DFT results

Formula	Space group	Case	Theory	Remark	Result	experiment
LuPd	Cmcm	in the YPd lattice	DFT (PBEsol)	-	electronic DOS in a window of about ±0.2 eV centered on the Fermi energy 0.628 states/eV per atom; average electron speed at the Fermi level 5.306 10⁵ m/s	-
MgCd3S4	R3m	-1.5% biaxial strain in the (10-10) plane	HSE06 hybrid DFT	-	lowest ω_opt(Γ) (< 0 if imaginary) 34.65 cm⁻¹	-
ordered Ge0.75Sn0.25Te	R-3m	-	DFT (PBEsol)	-	atomic volume 27.0 Å^3/atom	-
LiAg2SO4F	P-42m	-	MS-B86bl	-	m_e* 0.50 mₑ	-
ordered Cs0.5Rb0.5SrAs	P4mm	-	PBEsol+D3	-	direction-averaged hole mass m_h (harmonic mean) 0.673 mₑ	-
V4CN3	Pmm2	-	LAK	-	electronic DOS in a window of about ±0.2 eV centered on the Fermi energy 0.602 states/eV per atom	-
BSH	P21/m	in the BSF lattice	evGW@r2SCAN	-	calculated E_g^dir 6.474 eV	-
fcc Cu	-	(110) biaxial strain, ε = +0.5%	r2SCAN meta-GGA	-	density ρ 9.180 g/cm3; ⟨d_NN⟩ 2.518 Å; shortest Cu–neighbor distance in the first coordination shell 2.518 Å; longest Cu–X distance (X = first-shell neighbor) 2.541 Å; strain perpendicular to the (110) plane -0.389 %	unstrained Cu (fcc, Fm-3m): density = 8.93 g/cm³
FeB-type TiSi	-	-	HSE06 hybrid DFT	without LO-TO splitting	highest-frequency Γ mode without LO–TO splitting 473 cm⁻¹	-
ScAlPAs	R3m	-	sX-LDA	-	calculated E_g^dir 1.879 eV	-
ordered Cd0.75Zn0.25S0.25Te0.75	R3m	(11-20) biaxial strain, ε = +1.5%	PET-OMat-S+D3(BJ) (machine-learned potential)	-	atomic volume 31.0 Å^3/atom	-
Cu7Si	Fm-3m	-	vdW-DF-cx	-	calculated VBM–CBM gap 0.00 eV	-
ordered Mg0.4Cd0.2Zn0.4Te	I-4m2	-	HSE06 hybrid DFT	-	ΔE_f -0.77 eV per atom	-
In2B3P2Sb3	Imm2	-	HSE06 hybrid DFT	-	ΔE_f 0.23 eV per atom	-
Ge3S2Se3Te	P3m1	-	rVV10	-	ΔE_f -0.12 eV per atom	-
ordered Hg0.25Cd0.75S0.75Se0.25	R3m	-	BEEF-vdW	-	atomic volume 27.9 Å^3/atom	-
V2CGa MAX phase	-	-	r2SCAN meta-GGA	-	density ρ 6.471 g/cm3; ⟨d_NN⟩ 2.180 Å; a-axis length 2.917 Å; cell parameter along the c axis 12.79 Å; mean Ga-site bond distance (CN = 6) 2.692 Å	density = 6.39 g/cm³ (theoretical density from lattice parameters), a = 2.93, c = 12.84 Å (MAX phase)
MgSiO3	Ibam	-	DFT (PBEsol)	-	ΔE_f -2.82 eV per atom	MgSiO3 (enstatite (orthorhombic), Pbca): formation enthalpy = -1545.6 kJ/mol (298.15 K)
Z-phase TaCrN	-	ε_biax = +1.5% in the (001) plane, all other strains zero	r2SCAN meta-GGA	-	⟨d_NN⟩ 2.108 Å; shortest Ta–neighbor distance in the first coordination shell 2.177 Å; longest Ta–X distance (X = first-shell neighbor) 2.314 Å	-
K2CdBr2Cl2	C2/m	-	DFT (PBEsol)	doubtful: the cell and its end members may not have kept one structure	mixing energy relative to K2CdBr4 and K2CdCl4 in the C2/m structure 2.242 meV atom⁻¹	-
Sn2CSi5	P-42m	-	HSE06 hybrid DFT	-	calculated VBM–CBM gap 0.00 eV	-
PbTe	Pnma	in the TiTe lattice	HSE06 hybrid DFT	-	electronic DOS in a window of about ±0.4 eV centered on the Fermi energy 0.280 states/eV per atom	-
LaYNiCu	Amm2	-	v2-sregTM	-	electronic DOS in a window of about ±0.2 eV centered on the Fermi energy 0.870 states/eV per atom	-
Ta2Zr3VN6	P-6m2	-	DFT (PBEsol)	-	ΔE_f -1.49 eV per atom	-